Simulation summary

We ran HSE06 on silicon vacancies in 4H-SiC (4H, hexagonal Si site, charge state +2) (remark: from a small supercell, whose images affect the defect strongly; a lower structure may have been missed; this charge state may not be the stable one) and found that its carbon–vacancy separation for the 3 closest carbon atoms is 2.12 Å and its distance of the 4th nearest carbon atom from the vacant lattice site is 2.15 Å.